DFT results

With r²SCAN+U, we obtain for Ti₄La₅O₁₅ in P2₁/c, No. 14 a nearest neighbours (Ti–O) of 1.86 Å and a nearest neighbours (La–O) of 2.47 Å.

Calculations on C₂H₉NO₆P₂ in P1̄, No. 2 with r²SCAN+rVV10 yield a nearest neighbours (H–N) of 1.03 Å, a nearest neighbours (H–O) of 1.03 Å, a nearest neighbours (C–H) of 1.09 Å, a nearest neighbours (C–N) of 1.50 Å and a nearest neighbours (P–O) of 1.50 Å.

With r2SCAN, we obtain for ZnAu₄Sc₂Ca in R3̄m, No. 166 a nearest neighbours (Au–Zn) of 2.67 Å, a nearest neighbours (Sc–Au) of 2.82 Å and a nearest neighbours (Ca–Au) of 3.09 Å.

With r2SCAN, we obtain for Ir₆MoTa in P4/mmm, No. 123 a nearest neighbours (Ir–Ir) of 2.70 Å, a nearest neighbours (Mo–Ir) of 2.72 Å and a nearest neighbours (Ta–Ir) of 2.75 Å.

With r2SCAN, we obtain for MoW₁₄V in Cmmm, No. 65 a nearest neighbours (V–W) of 2.71 Å, a nearest neighbours (W–Mo) of 2.72 Å and a nearest neighbours (W–W) of 2.72 Å.

Calculations on MgCu₅Cl₁₂ in C2/m, No. 12 with r²SCAN+U+rVV10 yield a nearest neighbours (Cu–Cl) of 2.28 Å and a nearest neighbours (Mg–Cl) of 2.41 Å.

Calculations on In2BiP in I-42d with r²SCAN+rVV10 yield a nearest neighbours (In–P) of 2.57 Å and a nearest neighbours (In–Bi) of 2.89 Å.

With r2SCAN, we obtain for TiRh in Cmmm a nearest neighbours (Ti–Rh) of 2.64 Å.